Simulation summary

AgCuTl₂S₄ in #82
functional: HSE03
computed band gap: 0.00 eV

rutile-type ZrO₂
functional: r2SCAN
energy of formation: -3.69 eV per atom
experimental value: ZrO2 (baddeleyite, P21/c): formation enthalpy = -258.2 kcal/mol, or -3.732 eV/atom

CsW₃O₉ in #191
functional: PBEsol
lattice constant a: 7.423 Å
lattice constant c: 3.826 Å
density: 7.533 g/cm³
mean distance to the nearest neighbour: 2.025 Å
shortest distance from Cs to its first shell of neighbours: 3.330 Å
longest distance from Cs to its first shell of neighbours: 4.176 Å

ordered K₀.₅Li₀.₅NbSe₂ in #164
functional: SevenNet-0 (machine-learned potential)
shear modulus (Hill average): 27.59 GPa
Young's modulus (Hill average): 72.41 GPa
elastic constant C11: 120.0 GPa
elastic constant C12: 65.59 GPa
elastic constant C13: 27.88 GPa
elastic constant C33: 105.5 GPa

LaScO₃ in #156
functional: PET-OMat-S (machine-learned potential)
remark: without LO-TO splitting
top optical phonon: 578 cm⁻¹

ordered W₀.₅Mo₀.₅STe in #6, +1.6% [010] uniaxial strain
functional: PBE+D3(BJ)
lattice constant a: 5.984 Å
lattice constant b: 3.329 Å
lattice constant c: 12.95 Å
density: 7.720 g/cm³
mean distance to the nearest neighbour: 2.521 Å
shortest distance from W to its first shell of neighbours: 2.386 Å

Cu₃CoNi₂P₃ in #38, biaxial ε_∥ = -0.5%, (010) plane
functional: PBE+rVV10L
remark: doubtful: it includes the strain energy of another functional's geometry
energy relative to the unstrained cell: -0.060 meV/atom

LiBiO₃ in #148
functional: r2SCAN
mean electron mass: 0.38 electron masses

Ti₂Mo₂C₃Si in #194, biaxial ε_∥ = -0.8%, (0001) plane
functional: PBE
volume: 11.6 Å³ per atom

Rh₃CoO₆ in #38
functional: r2SCAN
largest spin moment on one atom: 2.610 μB

Li₄CSe₆O in #157
functional: PBE+D4
volume: 17.9 Å³ per atom

ordered CdSe₀.₂Te₀.₈ in #139
functional: PET-OMAD-S (machine-learned potential)
shear modulus (Hill average): 22.53 GPa
Young's modulus (Hill average): 59.45 GPa
elastic constant C11: 83.00 GPa
elastic constant C12: 54.00 GPa
elastic constant C13: 28.47 GPa
elastic constant C33: 105.0 GPa